Computed values

Within r2SCAN, SrPbHfGeO6 (F-43m, no. 216) is found to have a hole self-trapping energy of 0.30 eV and a depth of the self-trapped hole's level of 1.15 eV. Within r2SCAN, TlBO2 (R-3, no. 148) is found to have a formation energy of -1.94 eV per atom. LaRu2ZnP (P4/nmm, no. 129) was studied in RPBE (remark: −0.67 eV on another face), where its adsorption energy of N by RPBE equals -0.16 eV. UScC2 (R-3m) was studied in r2SCAN, where its shear modulus equals 86 GPa and its Young's modulus equals 217 GPa.